Simulation summary

We ran rev-vdW-DF2 on an ordered monolayer of the phosphonic acid C11H26NO3P (R-PO(OH)2 → RPO3H* + ½ H2, R = 11-aminoundecyl) on bare NiAl(110) (remark: not checked against measurements; a small difference, which magnifies errors) and found that its differential reaction energy per molecule from 3.46 to 4.33 molecules/nm² (negative = favorable) is -3.7 eV.
When an ordered monolayer of the phosphonic acid C6H6F9O3P (R-PO(OH)2 → RPO3H* + H*, R = 1H,1H,2H,2H-perfluorohexyl, H* on a surface anion) on bare rutile TiO2(110) is calculated with BEEF-vdW on rev-vdW-DF2 geometries (remark: not checked against measurements; sensitive to the slab's thickness; a small difference, which magnifies errors), the differential reaction energy per molecule from 2.09 to 2.61 molecules/nm² (negative = favorable) is -1.9 eV.